Calculated properties

cubic niobium-tin (-1% biaxial strain in the (110) plane) was studied in PBEsol (remark: doubtful: the cells may differ in a second way, such as a distortion that only some of them made, so their differences needn't come from the stated change), where its electronic DOS in a window of about ±0.2 eV centered on the Fermi energy equals 1.341 states/eV per atom.